DFT results

At the HSE06-D3(BJ)//r2SCAN+rVV10 level, the etch step (*O)3Si(OH) + HF(g) + H2O(g) → (*O)3SiF + H2O(g) + H2O(g) (HF replacing OH, with H2O as the proton's relay) on a-SiO₂ with 4.1 OH/nm² (initial first coordination shell of one Si: four O neighbors at 1.60, 1.63, 1.64, 1.64 Å, in-plane cell area 1.45 nm²) (remark: not checked against measurements; one patch of a glass that a learned potential made; one site of one small amorphous model; the surface is metastable, as it has a lower form) shows a co-adsorption energy of both molecules before reaction (negative if bound) of -1.33 eV, a ΔE (separated reactants → separated products) of -0.29 eV, an energy change from the separated reactants to the products as adsorbed, desorption not included of -1.22 eV and an energy change on desorption of both gaseous products of 0.93 eV.
At the RPBE//r2SCAN+rVV10 level, the etch step (*Si)3Si(CH3) + HF(g) + HF(g) → (*Si)2SiF(CH3) + *SiH + HF(g) (HF breaking the Si-Si back bond, with a second HF as the proton's relay) on Si(111), with one CH3 on each top Si atom (1.15 nm² cell) (remark: not checked against measurements) shows a co-adsorption energy of the two reactant molecules (negative if bound) of -0.15 eV, a ΔE_rxn with reactants and products at infinite separation of 0.78 eV, a rxn energy (sep. reactants → sep. products, best site found) of 0.71 eV and an energy of reaction from infinitely separated reactants to surface-bound products prior to desorption of 0.74 eV.